Simulation summary

Crystal & Space group & Case & Theory & Remark & Result \\
\hline
gallium(III) antimonide & F$\bar{4}$3m & under equibiaxial tensile strain in the (111) plane, relaxed along the normal & DFT (r2SCAN) & - & through-thickness strain at 24% equibiaxial strain -8.5 %; through-thickness strain at 26% equibiaxial strain -9.1 % \\
gold dialuminide & Fm$\bar{3}$m & fluorite structure, (001)[110] shear, other stress components relaxed & DFT (r2SCAN) & past the first instability in r2SCAN & ε$_{⊥}$ (normal to the slip plane) at shear strain γ = 14% -1.5 %; ε$_{⊥}$ (normal to the slip plane) at shear strain γ = 17.5% -2.2 %; ε$_{⊥}$ (normal to the slip plane) at shear strain γ = 21% -2.7 %; ε$_{⊥}$ (normal to the slip plane) at shear strain γ = 22.8% -2.9 %; ε$_{⊥}$ (normal to the slip plane) at shear strain γ = 24.5% -3.0 %; ε$_{⊥}$ (normal to the slip plane) at shear strain γ = 26.2% -3.3 % \\
cadmium(II) selenide & F$\bar{4}$3m & shear plane (111), shear direction [1$\bar{1}$0], remaining stresses zero & DFT (r2SCAN) & - & ε$_{⊥}$ (normal to the slip plane) at shear strain γ = 21% -0.9 %; ε$_{⊥}$ (normal to the slip plane) at shear strain γ = 24.5% -1.4 %; ε$_{⊥}$ (normal to the slip plane) at shear strain γ = 28% -1.9 %; ε$_{⊥}$ (normal to the slip plane) at shear strain γ = 31.5% -2.4 %; ε$_{⊥}$ (normal to the slip plane) at shear strain γ = 35% -2.9 %; ε$_{⊥}$ (normal to the slip plane) at shear strain γ = 36.8% -3.2 % \\
moly disilicide & P6$_{2}$22 & C40-type structure, fully relaxed shear deformation in the (11$\bar{2}$1)[1$\bar{1}$00] system & DFT (r2SCAN) & treated as a metal, though r2SCAN gives it a small gap & ε$_{⊥}$ (normal to the slip plane) at shear strain γ = 21% 4.9 %; ε$_{⊥}$ (normal to the slip plane) at shear strain γ = 22.8% 5.8 %; ε$_{⊥}$ (normal to the slip plane) at shear strain γ = 24.5% 6.8 % \\
zinc monoxide & P6$_{3}$mc & wurtzite, (0001)[1$\bar{1}$00] shear under constant 2 GPa hydrostatic tension, other stress components relaxed, stress and strain relative to the hydrostatic state & DFT (r2SCAN) & - & ε$_{⊥}$ (normal to the slip plane) at shear strain γ = 36.8% 0.3 %; ε$_{⊥}$ (normal to the slip plane) at shear strain γ = 38.5% 0.4 % \\
Co & P63/mmc & in shear on (11-22) along [11-2-3], other stresses relaxed & DFT (PBEsol) & - & ε$_{⊥}$ (normal to the slip plane) at shear strain γ = 1.4% 0.0 %; ε$_{⊥}$ (normal to the slip plane) at shear strain γ = 3.5% 0.2 %; ε$_{⊥}$ (normal to the slip plane) at shear strain γ = 7% 0.8 %; ε$_{⊥}$ (normal to the slip plane) at shear strain γ = 8.8% 1.4 %; ε$_{⊥}$ (normal to the slip plane) at shear strain γ = 10.5% 2.2 %; ε$_{⊥}$ (normal to the slip plane) at shear strain γ = 11.2% 2.6 % \\
cadmium(II) telluride & F$\bar{4}$3m & shear plane (001), shear direction [100], remaining stresses zero & DFT (r2SCAN) & - & ε$_{⊥}$ (normal to the slip plane) at shear strain γ = 28% 11.7 % \\
FeAl & Pm-3m & in shear on (112) along [-1-11], other stresses relaxed & DFT (r2SCAN) & a lower, probably false magnetic state was set aside; run without spin, though a magnetic state lies lower at the highest stress & ε$_{⊥}$ (normal to the slip plane) at shear strain γ = 1.4% 0.2 %; ε$_{⊥}$ (normal to the slip plane) at shear strain γ = 3.5% 0.6 %; ε$_{⊥}$ (normal to the slip plane) at shear strain γ = 7% 1.2 % \\